## protonolysis reaction Al(CH3)3 + CH3CH(CH3)OH → Al(CH3CH(CH3)O)(CH3)2 + CH4 in the gas phase
r²SCAN-D4//ωB97X-D3(BJ) results
remark: the same calculation in ωB97M-V missed its lab check on activation energies
activation enthalpy at 298 K (from separated reactants, singlet path): -42.5 kJ/mol

## gas-phase formation of MoO2(HCOO)I and HI from MoO2I2 and HCOOH by protonolysis
ωB97M-V//ωB97X-D3(BJ) results
remark: this method missed its lab check on activation energies
activation enthalpy at 298 K (from separated reactants, singlet path): 46.0 kJ/mol

## gas-phase reaction SeH(OMe) → Se + MeOH
PBE0-D3(BJ) results
remark: not checked against measurements; the products need a change of spin
activation enthalpy at 298 K (one step): 164.7 kJ/mol
activation entropy at 298 K and 1 bar (one step): -5 J/(mol K)

## metathesis reaction MoO2I2 + Zn(C2H5)2 → MoO2(C2H5)I + Zn(C2H5)I in the gas phase
ωB97M-V//ωB97X-D3(BJ) results
remark: not checked against measurements
activation enthalpy at 298 K (from separated reactants, singlet path): 4.8 kJ/mol

## the gas-phase reaction PH2(NMe2) → PH3 + MeN=CH2
CCSD(T)//PBE0-D3(BJ) results
remark: not checked against measurements
activation enthalpy at 298 K (one step): 307.7 kJ/mol

## gas-phase reaction La(NMe2)3 + H2O → La(NMe2)2(OH) + HNMe2
ωB97M(2)//ωB97M-V results
remark: not checked against measurements; the saddle lies below the separated products; the reactants first form a complex; a lower saddle may have been missed; the barrier from the reactants' complex may be much higher
activation enthalpy at 298 K (one step, from separated reactants): -75.2 kJ/mol

## abstraction IrH(CO)4(g) + OH(g) → Ir(CO)4(g) + H2O(g)
r²SCAN-D4//ωB97X-D3(BJ) results
remark: the same calculation in ωB97M-V missed its lab check on activation energies; strong spin-orbit coupling is left out
activation enthalpy at 298 K (from separated reactants, doublet path): -15.2 kJ/mol

## gas-phase reaction MoOCl4 + Si(OH)(CH3)(OSiH3)2 → MoO(OSi(CH3)(OSiH3)2)Cl3 + HCl, second reactant: a molecular model of a silanol beside a methyl; surface modeled: a low-k organosilicate
r²SCAN-D4//ωB97X-D3(BJ) results
remark: not checked against measurements
activation enthalpy at 298 K (from separated reactants, singlet path): -8.4 kJ/mol

## the gas-phase reaction Sn(tBu)(NMe2)3 + H2O → Sn(tBu)(NMe2)2(OH) + HNMe2
ωB97M-V//PBE0-D3(BJ) results
remark: not checked against measurements; the reactants first form a complex; the barrier from the reactants' complex may be much higher
activation enthalpy at 298 K (one step, from separated reactants): -5.7 kJ/mol
Gibbs energy of activation at 298 K and 1 bar (one step, from separated reactants): 45 kJ/mol
Gibbs energy of activation at 500 K and 1 bar (one step, from separated reactants): 77 kJ/mol
Gibbs energy of activation at 700 K and 1 bar (one step, from separated reactants): 109 kJ/mol

## protonolysis reaction NbF5 + CH3CH(CH3)OH → Nb(CH3CH(CH3)O)F4 + HF in the gas phase
CCSD(T)//ωB97X-D3(BJ) results
remark: the same calculation in ωB97M-V missed its lab check on activation energies; the saddle lies below the separated products; its basis overbinds saddles with such heavy atoms, so the barrier is probably too low
activation enthalpy at 298 K (from separated reactants, singlet path): -17.9 kJ/mol

## gas-phase oxidative-addition pathway from RhCl(CO) + NH3 to RhH(NH2)Cl(CO)
PW6B95-D3(BJ)//ωB97X-D3(BJ) results
remark: the same calculation in ωB97M-V missed its lab check on activation energies
activation enthalpy at 298 K (from separated reactants, triplet path): 117.0 kJ/mol

## gas-phase reaction LiCp + H2O → Li(OH) + CpH
r²SCAN-D4//PBE0-D3(BJ) results
remark: not checked against measurements; the saddle lies below the separated products; the barrier from the reactants' complex may be much higher
activation enthalpy at 298 K (one step, from separated reactants): 23.2 kJ/mol

## the gas-phase ligand exchange Nb(CH3O)5 + Si2H6 → NbH(CH3O)4 + CH3OSiH2SiH3
PW6B95-D3(BJ)//ωB97X-D3(BJ) results
remark: not checked against measurements; the saddle lies below the separated products
activation enthalpy at 298 K (from separated reactants, singlet path): 18.3 kJ/mol

## the gas-phase reaction Al(NEtMe)3 + H2S → Al(NEtMe)2(SH) + HNEtMe
CCSD(T)//PBE0-D3(BJ) results
remark: not checked against measurements; the reactants first form a complex; the barrier from the reactants' complex may be much higher
activation enthalpy at 298 K (one step, from separated reactants): -9.9 kJ/mol

## gas-phase reaction InH2(NMe2) → InH + HNMe2
ωB97M-V//PBE0-D3(BJ) results
remark: not checked against measurements
activation enthalpy at 298 K (one step): 208.3 kJ/mol
Gibbs energy of activation at 298 K and 1 bar (one step): 205 kJ/mol
Gibbs energy of activation at 500 K and 1 bar (one step): 203 kJ/mol
Gibbs energy of activation at 700 K and 1 bar (one step): 202 kJ/mol

## gas-phase reaction Mo((CH3)3CN)2(N(CH3)2)2 → MoH((CH3)3CN)2(N(CH3)2) + CH3NCH2
ωB97M-V//PBE0-D3(BJ) results
remark: this method missed its lab check on main-group barriers
activation enthalpy at 298 K (one step): 196.0 kJ/mol

## abstraction MoO2Cl2(g) + SiCl3(g) → MoO2Cl(g) + SiCl4(g)
PW6B95-D3(BJ)//ωB97X-D3(BJ) results
remark: the same calculation in ωB97M-V missed its lab check on activation energies
activation enthalpy at 298 K (from separated reactants, doublet path): -11.0 kJ/mol

## gas-phase reaction B(NEtMe)3 + H2O → B(NEtMe)2(OH) + HNEtMe
ωB97M-V//PBE0-D3(BJ) results
remark: not checked against measurements; the barrier from the reactants' complex may be much higher
activation enthalpy at 298 K (one step, from separated reactants): 98.9 kJ/mol
Gibbs energy of activation at 298 K and 1 bar (one step, from separated reactants): 143 kJ/mol
Gibbs energy of activation at 500 K and 1 bar (one step, from separated reactants): 174 kJ/mol
Gibbs energy of activation at 700 K and 1 bar (one step, from separated reactants): 204 kJ/mol

## gas-phase oxidative addition CoCp(CO) + NH3 → CoH(NH2)Cp(CO)
r²SCAN-D4//ωB97X-D3(BJ) results
remark: the same calculation in ωB97M-V missed its lab check on activation energies
activation enthalpy at 298 K (from separated reactants, triplet path): 96.4 kJ/mol

## gas-phase reaction Ti(OiPr)4 + NH3 → Ti(NH2)(OiPr)3 + iPrOH
PBE0-D3(BJ) results
remark: not checked against measurements; the saddle lies below the separated products; the barrier from the reactants' complex may be much higher
activation enthalpy at 298 K (one step, from separated reactants): 52.1 kJ/mol
activation entropy at 298 K and 1 bar (one step, from separated reactants): -157 J/(mol K)

## gas-phase reaction BMe2(nBu) → BHMe2 + C4H8, C4H8: 1-butene
r²SCAN-D4//PBE0-D3(BJ) results
remark: the same calculation in ωB97M-V missed its lab check; the saddle lies below the separated products
activation enthalpy at 298 K (one step): 131.1 kJ/mol

## gas-phase reaction PH3 + H2O → PH2(OH) + H2
PBE0-D3(BJ) results
remark: not checked against measurements; the barrier from the reactants' complex may be much higher
activation enthalpy at 298 K (one step, from separated reactants): 260.3 kJ/mol
activation entropy at 298 K and 1 bar (one step, from separated reactants): -134 J/(mol K)

## gas-phase formation of MoO2(CH3O)Cl and HCl from MoO2Cl2 and CH3OH by protonolysis
PBE0-D3(BJ)//ωB97X-D3(BJ) results
remark: the same calculation in ωB97M-V missed its lab check on activation energies
activation enthalpy at 298 K (from separated reactants, singlet path): 23.4 kJ/mol

## gas-phase reaction CoHI → Co + HI
PBE0-D3(BJ)//ωB97M-V results
remark: not checked against measurements; the saddle lies below the separated products; spin-orbit coupling is treated only roughly
activation enthalpy at 298 K (one step): 193.7 kJ/mol